DFT results

1. HfIrMoZr in #216, neutral Mo_Hf center, 32-atom cell, from the pure elements: MACE-MPA-0 (machine-learned potential) defect formation energy 1.40 eV